1. Cu4Mn2SiGeS8 (Pm): rSCAN hole mass (harmonic mean over directions) 0.601 m_e, largest spin moment on one atom 4.235 μB